Calculated properties

hexagonal ScCo6Ge6 [P-62m, no. 189] was studied in DFT (r2SCAN), where its nearest neighbours (Co–Ge) equals 2.41 Å, its nearest neighbours (Ge–Ge) equals 2.45 Å and its nearest neighbours (Sc–Ge) equals 2.62 Å.
Within r2SCAN+rVV10, monoclinic Y6SnSb5 [C2/m, no. 12] is found to have a nearest neighbours (Y–Sb) of 3.09 Å and a nearest neighbours (Y–Sn) of 3.09 Å.
orthorhombic CsK2Pb2Br7 [Imm2, no. 44] was studied in r2SCAN+rVV10, where its nearest neighbours (Pb–Br) equals 2.89 Å, its nearest neighbours (K–Br) equals 3.07 Å and its nearest neighbours (Cs–Br) equals 4.02 Å.
Within DFT (r2SCAN), orthorhombic DyIr2B2 [Fddd, no. 70] is found to have a nearest neighbours (Ir–B) of 2.07 Å and a nearest neighbours (Dy–B) of 2.96 Å.
Within DFT (r2SCAN), tetragonal Y2Pd9In [P4/mmm, no. 123] is found to have a nearest neighbours (Pd–In) of 2.82 Å, a nearest neighbours (Pd–Pd) of 2.82 Å and a nearest neighbours (Y–Pd) of 2.88 Å.
cubic ScAgZn2 [Fm-3m, no. 225] was studied in DFT (r2SCAN), where its nearest neighbours (Ag–Zn) equals 2.77 Å and its nearest neighbours (Sc–Zn) equals 2.77 Å.
monoclinic NaCo2F6 [C2/m, no. 12] was studied in r2SCAN+U, where its nearest neighbours (Co–F) equals 1.96 Å and its nearest neighbours (Na–F) equals 2.32 Å.
Within r2SCAN+rVV10, monoclinic (NH4)2C4O4 [C2/m, no. 12] is found to have a nearest neighbours (H–N) of 1.03 Å, a nearest neighbours (C–C) of 1.21 Å and a nearest neighbours (C–O) of 1.26 Å.
YCo6Zn6 [Immm] was studied in DFT (r2SCAN), where its nearest neighbours (Co–Co) equals 2.43 Å, its nearest neighbours (Co–Zn) equals 2.49 Å, its nearest neighbours (Zn–Zn) equals 2.54 Å and its nearest neighbours (Y–Zn) equals 2.87 Å.
Within DFT (r2SCAN), monoclinic Li2UTi2Se6 [C2/m, no. 12] is found to have a nearest neighbours (Ti–Se) of 2.63 Å, a nearest neighbours (Li–Se) of 2.68 Å and a nearest neighbours (U–Se) of 2.82 Å.
Tl5ScS4 [C2/m] was studied in r2SCAN+rVV10, where its nearest neighbours (Sc–S) equals 2.62 Å and its nearest neighbours (Tl–S) equals 2.81 Å.
Sc2MgRu [P4/mmm] was studied in DFT (r2SCAN), where its nearest neighbours (Sc–Ru) equals 2.75 Å and its nearest neighbours (Mg–Mg) equals 3.24 Å.
triclinic Co7Al12 [P-1, no. 2] was studied in DFT (r2SCAN), where its nearest neighbours (Co–Al) equals 2.37 Å.
triclinic (H6IO6)(HSO4) [P-1, no. 2] was studied in r2SCAN+rVV10, where its nearest neighbours (H–O) equals 0.99 Å, its nearest neighbours (S–O) equals 1.45 Å and its nearest neighbours (I–O) equals 1.87 Å.
tetragonal CaScSe2 [P4/nmm, no. 129] was studied in DFT (r2SCAN), where its nearest neighbours (Sc–Se) equals 2.69 Å and its nearest neighbours (Ca–Se) equals 2.84 Å.
Within DFT (r2SCAN), tetragonal Sc2MgRh2 [P4/mbm, no. 127] is found to have a nearest neighbours (Sc–Rh) of 2.68 Å and a nearest neighbours (Mg–Rh) of 2.88 Å.
TiIr [Amm2] was studied in DFT (r2SCAN), where its nearest neighbours (Ti–Ir) equals 2.59 Å.
Ba12CaAg5 [Immm] was studied in DFT (r2SCAN), where its nearest neighbours (Ag–Ag) equals 2.90 Å, its nearest neighbours (Ba–Ag) equals 3.39 Å and its nearest neighbours (Ba–Ca) equals 4.20 Å.
monoclinic KHf(CO3)(PO4) [P2_1, no. 4] was studied in DFT (r2SCAN), where its nearest neighbours (C–O) equals 1.23 Å, its nearest neighbours (P–O) equals 1.53 Å, its nearest neighbours (Hf–O) equals 2.02 Å and its nearest neighbours (K–O) equals 2.77 Å.
rhombohedral Ca3LaZn8 [R3m, no. 160] was studied in DFT (r2SCAN), where its nearest neighbours (Zn–Zn) equals 2.73 Å, its nearest neighbours (Ca–Zn) equals 3.20 Å and its nearest neighbours (La–Zn) equals 3.24 Å.
monoclinic C2N3S3 [P2_1/c, no. 14] was studied in r2SCAN+rVV10, where its nearest neighbours (C–N) equals 1.32 Å and its nearest neighbours (N–S) equals 1.65 Å.
orthorhombic RbCaInF6 [Imma, no. 74] was studied in DFT (r2SCAN), where its nearest neighbours (In–F) equals 2.06 Å, its nearest neighbours (Ca–F) equals 2.20 Å and its nearest neighbours (Rb–F) equals 2.74 Å.
Within DFT (r2SCAN), CaYRh2In4 [Amm2] is found to have a nearest neighbours (Rh–In) of 2.76 Å, a nearest neighbours (Ca–Rh) of 2.86 Å and a nearest neighbours (Y–Rh) of 2.88 Å.
monoclinic Rh3PtB [C2/m, no. 12] was studied in DFT (r2SCAN), where its nearest neighbours (Rh–B) equals 2.05 Å and its nearest neighbours (Rh–Pt) equals 2.73 Å.
monoclinic Rb2Sb2OF10 [P2_1/c, no. 14] was studied in DFT (r2SCAN), where its nearest neighbours (Sb–F) equals 1.89 Å, its nearest neighbours (Sb–O) equals 1.92 Å and its nearest neighbours (Rb–F) equals 2.84 Å.
monoclinic Rb5Zr4F21 [P2_1, no. 4] was studied in DFT (r2SCAN), where its nearest neighbours (Zr–F) equals 1.97 Å and its nearest neighbours (Rb–F) equals 2.73 Å.
Within DFT (r2SCAN), orthorhombic La2RuN3 [Immm, no. 71] is found to have a nearest neighbours (Ru–N) of 1.94 Å and a nearest neighbours (La–N) of 2.49 Å.
RbK2TlCl4 [P2/m] was studied in r2SCAN+rVV10, where its nearest neighbours (K–Cl) equals 3.11 Å, its nearest neighbours (Tl–Cl) equals 3.21 Å and its nearest neighbours (Rb–Cl) equals 3.23 Å.
Pr3MoO7 [P212121] was studied in r2SCAN+U, where its nearest neighbours (Mo–O) equals 1.85 Å and its nearest neighbours (Pr–O) equals 2.33 Å.
tetragonal Sc3AgZn2 [P4/mmm, no. 123] was studied in DFT (r2SCAN), where its nearest neighbours (Sc–Zn) equals 2.88 Å and its nearest neighbours (Sc–Ag) equals 2.95 Å.
Ti3Ru4Si [R-3m] was studied in DFT (r2SCAN), where its nearest neighbours (Ti–Ru) equals 2.57 Å and its nearest neighbours (Ru–Si) equals 2.62 Å.
Within DFT (r2SCAN), tetragonal Ca2PdCu4Ga3 [P-4m2, no. 115] is found to have a nearest neighbours (Cu–Ga) of 2.41 Å, a nearest neighbours (Pd–Cu) of 2.53 Å and a nearest neighbours (Ca–Cu) of 3.08 Å.